Task: estimate the HISS result for orthorhombic Cd2 Ge4 Mn1 Re5 [Cmmm] (remark: not the ground state).
Answer: net magnetization 0.28 μB/atom

Q: What does GGA-PBEsol give for tetragonal O5 S2 Sm2 Ti2 (101) [I4/mmm] (11.2 Å thick film)?
A: The net magnetization is 0.91 μB/atom.

Q: What does HSEsol give for a slab cut parallel to the (11-20) plane of Ga1 N1 Ti2 (roughly 9 angstroms thick, using the ordered phase's crystallographic axes, outermost titanium atoms replaced by hafnium)?
A: The net magnetization is 0.10 μB/atom.

Q: What does DFT-LDA give for tetragonal In1 Pd2 Pu2 (101) [P4/mbm] (6.9 Å thick film) (remark: not the ground state)?
A: The net magnetization is 2.24 μB/atom.